Computed values

tetragonal AlRuO4 (I41md) by DFT-r2SCAN -> bulk modulus 237 GPa
AgSbSe (Pnma) by r2SCAN+rVV10 -> bulk modulus 47 GPa